Q: What does r²SCAN give for migration of the Sn interstitial in hafnium oxide (HfO$_{2}$) in Pca2$_{1}$, No. 29 (path: the lowest for long-range travel along one line, charge 0) (remark: not checked against measurements)?
A: The migration energy ΔE$_{m}$ is 1.52 eV.

Task: estimate the r²SCAN result for a Ru vacancy (VRu) in Ru$_{2}$Si in Pnma, No. 62 (remark: this method missed its lab check on diffusion in compounds).
Answer: E$_{m}$ (∥ a) 1.76 eV, E$_{a}$ for diffusion ∥ a, including the formation energy, stoichiometric material at 300 °C 3.24 eV, activation energy for migration along [010] 1.51 eV, total diffusion barrier along the b axis including defect formation, at stoichiometry and 300 °C 2.99 eV, activation energy for migration along [001] 1.76 eV and E$_{a}$ of diffusion along [001], formation energy included, stoichiometric material at 300 °C 3.24 eV

Task: estimate the r²SCAN result for Ru di-vacancy in ruthenium (Ru) in P6$_{3}$/mmc, No. 194 (remark: this method missed its lab check on diffusion in compounds, but not in pure metals).
Answer: migration barrier in the basal plane 1.27 eV, activation energy for diffusion perpendicular to the c axis, defect formation energy plus migration barrier 6.73 eV, activation energy for migration along [001] 1.27 eV and E$_{a}$ for diffusion along [001], including the defect formation energy 6.73 eV

Task: estimate the RPBE result for the Al adatom on fcc Al(111) (ideal cut) (remark: the same calculation in r2SCAN missed its lab check).
Answer: migration activation energy 0.04 eV and activation energy of diffusion, formation plus migration 0.87 eV

Q: What does RPBE give for an adsorbed Si atom on Ca/Si-terminated CaSi(001) (CrB type) (without surface reconstruction) (remark: the same calculation in r2SCAN missed its lab check on pure metals' adatoms; a lower path may exist; this ideal face wouldn't be stable in equilibrium)?
A: The E$_{m}$ (⊥ [100]) is 1.54 eV.

Task: estimate the RPBE result for the In–vacancy pair moving on the Cu sublattice in copper (Cu) in Fm$\bar{3}$m, No. 225 (path: the lowest for long-range travel).
Answer: migration energy ΔE$_{m}$ 0.73 eV

Task: estimate the HSE06 on r2SCAN geometries result for migration of the Mo interstitial in zirconium diboride (ZrB$_{2}$) in P6/mmm, No. 191 (remark: not checked against measurements; a hybrid on so coarse a k-mesh is unreliable in a metal).
Answer: E$_{m}$ in the (001) plane 1.72 eV

Task: estimate the HSE result for migration of the Na interstitial in cubic boron arsenide (path: the lowest for long-range travel, charge +1) (remark: not checked against measurements).
Answer: migration energy ΔE$_{m}$ 2.02 eV, migration volume (positive if pressure raises the barrier) 3.2 Å3, biaxial strain sensitivity of the activation energy for migration, (001) plane, tension positive -45 meV/%, smallest signed change in migration barrier per unit tensile strain over all orientations, uniaxial stress along [110] -84 meV/% and max. dE_m/dε over orientations (uniaxial stress ∥ [110], tensile ε > 0) 40 meV/%

Task: estimate the PBEsol on r2SCAN geometries result for vacancy-assisted W migration in titanium disilicide (TiSi$_{2}$) in Fddd, No. 70 (on the Ti sublattice, in a pair with one Ti vacancy, cell setting with a < b < c) (remark: not checked against measurements; activation energies built on it missed their lab check).
Answer: activation energy for migration in three dimensions 5.53 eV and highest saddle-point energy for solute jumps, relative to the most stable solute–vacancy pair 5.53 eV

Q: What does r²SCAN give for the Zr adatom on Al-terminated D023 Al3Zr(001) (unreconstructed, termination with the lowest surface energy) (remark: this method missed its lab check on pure metals' adatoms; its lowest form is Zr on Al's site plus Al adatom; uses lower magnetic states in which it wasn't relaxed; this ideal face wouldn't be stable in equilibrium)?
A: The migration activation energy is 2.06 eV, the effective diffusion barrier, formation energy plus migration barrier, stoichiometric crystal at 300 °C is 2.99 eV and the saddle-point energy relative to the unreconstructed defect is 0.96 eV.

Task: estimate the r²SCAN result for the Mo–vacancy pair moving on the Ir sublattice in face-centered cubic iridium (path: the lowest for long-range travel).
Answer: migration energy ΔE$_{m}$ 2.87 eV

Q: What does RPBE give for the Nb adatom on the Si-terminated C40 NbSi$_{2}$(10$\bar{1}$1) surface (terminating atoms displaced, lowest energy found at the periodicity of the truncated bulk) (remark: the same calculation in r2SCAN missed its lab check on pure metals' adatoms; its lowest form is Nb on Si's site plus Si adatom; a lower path may exist; this form of the face wouldn't be stable in equilibrium)?
A: The activation energy for migration along [010] is 1.28 eV, the Arrhenius activation energy for diffusion (formation + migration) in direction [010], stoichiometric material at 300 °C is 2.35 eV, the ΔE$_{mig}$ (∥ [010], relative to lowest metastable state on path) is 1.23 eV, the height of the saddle point above the unreconstructed defect for motion along [010] is 1.20 eV, the E$_{m}$ (⊥ [010]) is 1.74 eV and the activation energy Q for diffusion transverse to [010], formation plus migration, at exact stoichiometry and 300 °C is 2.81 eV.

Q: What does r²SCAN give for the Zr vacancy on Si-terminated C49 ZrSi2(021) (without surface reconstruction) (remark: this method missed its lab check on pure metals' adatoms; its lowest form is Si vacancy plus Si on Zr's site; a lower path may exist; a lower form of the defect may exist; may not be converged with the cell's size; another, rearranged cut of this plane is lower; this ideal face wouldn't be stable in equilibrium)?
A: The activation energy for migration along [100] is 3.17 eV, the Arrhenius activation energy for diffusion (formation + migration) in direction [100], stoichiometric material at 300 °C is 3.72 eV, the ΔE$_{mig}$ (∥ [100], relative to lowest metastable state on path) is 2.39 eV and the height of the saddle point above the unreconstructed defect for motion along [100] is 2.59 eV.

Q: What does RPBE give for complex of one Ni atom on an Al site and one Al vacancy in Ni$_{5}$Al$_{3}$ in Cmmm, No. 65 (with b the longer of the a and b axes) (remark: the same calculation in r2SCAN missed its lab check on diffusion in compounds; a lower path may exist; a lower form of the defect may exist)?
A: The E$_{m}$ (∥ a) is 1.83 eV, the E$_{a}$ for diffusion ∥ a, including the formation energy, stoichiometric material at 300 °C is 3.62 eV, the activation energy for migration along [010] is 1.79 eV and the total diffusion barrier along the b axis including defect formation, at stoichiometry and 300 °C is 3.58 eV.

Task: estimate the GGA-PBEsol result for Hf migration by the vacancy mechanism in α-Al2O3 in R-3c (path: the lowest for long-range travel within one plane, on Al's site, paired with a vacancy of Al, charge -2) (remark: not checked against measurements).
Answer: migration energy ΔE$_{m}$ 2.41 eV, migration volume (positive if pressure raises the barrier) 4.3 Å3, biaxial strain sensitivity of the activation energy for migration, (001) plane, tension positive -214 meV/%, smallest signed change in migration barrier per unit tensile strain over all orientations, uniaxial stress along [100] -165 meV/% and max. dE_m/dε over orientations (uniaxial stress ∥ [100], tensile ε > 0) 16 meV/%

Q: What does GGA-PBEsol give for diffusion of the pair of substitutional Cu and a vacancy on Ti sites in bulk rock-salt TiN (remark: not checked against measurements)?
A: The activation barrier for migration is 3.00 eV.

Q: What does r²SCAN give for the Si-site vacancy at the Si-terminated surface of the MnP-type NiSi(101) slab (terminating atoms displaced, lowest energy found at the periodicity of the truncated bulk) (remark: this method missed its lab check on pure metals' adatoms; this form of the face wouldn't be stable in equilibrium)?
A: The activation energy for migration along [010] is 0.26 eV and the Arrhenius activation energy for diffusion (formation + migration) in direction [010], stoichiometric material at 300 °C is 0.91 eV.

Q: What does GGA-PBEsol give for migration of the B interstitial in diamond cubic silicon in Fd$\bar{3}$m, No. 227 (path: the lowest for long-range travel, charge +1)?
A: The migration energy ΔE$_{m}$ is 1.21 eV.

Task: estimate the RPBE result for diffusion of the Ru vacancy along the coincidence interface of RuAl(110) with Si-terminated 3C-SiC(111) (lattices matched 13:20 by surface cells, in-plane rotation 16.1°, SiC lattice strained to fit by 0.8% and -1.3%) (remark: the same calculation in r2SCAN missed its lab check; an idealized interface).
Answer: migration energy barrier in the [001] direction 2.66 eV, migration energy barrier in the [1$\bar{1}$0] direction 2.66 eV, lowest-direction migration energy relative to bulk 0.69 eV and migration barrier in the easiest direction minus the bulk's, plus the segregation energy -0.18 eV

Q: What does RPBE on r2SCAN geometries give for vacancy-assisted Ag migration in titanium diboride (TiB$_{2}$) in P6/mmm, No. 191 (substitutional on the Ti site, paired with V_Ti) (remark: not checked against measurements; activation energies built on it missed their lab check)?
A: The E$_{m}$ in the (001) plane is 4.98 eV, the upper bound on the migration barrier for three-dimensional diffusion is 8.38 eV and the highest saddle-point energy for solute jumps, relative to the most stable solute–vacancy pair is 1.10 eV.

Task: estimate the r²SCAN result for vacancy-assisted Ir migration in scandium trialuminide (Al$_{3}$Sc) in Pm$\bar{3}$m, No. 221 (substitutional on the Al site, paired with V_Al) (remark: not checked against measurements; activation energies built on it missed their lab check).
Answer: activation energy for migration in three dimensions 1.91 eV and highest saddle-point energy for solute jumps, relative to the most stable solute–vacancy pair 1.91 eV

Q: What does HSE06 on r2SCAN geometries give for migration of the Mo interstitial in tantalum nitride (TaN) in P$\bar{6}$m2, No. 187 (remark: not checked against measurements; a lower, disordered structure isn't counted; a lower path may be missing; a hybrid on so coarse a k-mesh is unreliable in a metal)?
A: The E$_{m}$ in the (001) plane is 2.26 eV.

Task: estimate the r²SCAN result for migration of the Li interstitial in zinc blende indium phosphide (path: the lowest for long-range travel, charge +1).
Answer: migration energy ΔE$_{m}$ 0.62 eV

Task: estimate the GGA-PBEsol result for a single ruthenium adatom on the ruthenium/silicon-terminated (211) face of CsCl-structured RuSi (without surface reconstruction) (remark: the same calculation in r2SCAN missed its lab check on pure metals' adatoms; its lowest form is Ru on Si's site plus Si adatom; uses lower magnetic states in which it wasn't relaxed; this ideal face wouldn't be stable in equilibrium).
Answer: activation energy for migration along [01$\bar{1}$] 1.94 eV, Arrhenius activation energy for diffusion (formation + migration) in direction [01$\bar{1}$], stoichiometric material at 300 °C 3.89 eV and ΔE$_{mig}$ (∥ [01$\bar{1}$], relative to lowest metastable state on path) 1.70 eV